Compound & Space group & System & Functional & Remark & Gallium-69 contact hyperfine constant [MHz] & Anisotropic part (A∥ − a$_{iso}$)/2 of the ⁶⁹Ga hyperfine interaction [MHz] \\
\hline
wurtzite GaN & P63mc & Sb on Ga's site, charge +1, spin 1/2, about C3v symmetry, nucleus: Ga with 4 N at 1.95 Å, 3.05 Å from the atom with the most spin & r2SCAN on HSE06 geometries & the isotropic part lacks core polarization; in a test radical the isotropic part was over 25% off the all-electron value & -6.28 & 0.34 \\
InGaZnO4 & P2/m & Si on Ga's site next to Zn on Ga's site, Ga and Zn ordered in rows, charge +1, spin 1/2, about C1 symmetry, nucleus: Ga with 5 O at 1.85 to 2.14 Å, 1.94 Å from the atom with the most spin & PBEsol on HSE06 geometries & the isotropic part lacks core polarization & -48.8 & -0.35 \\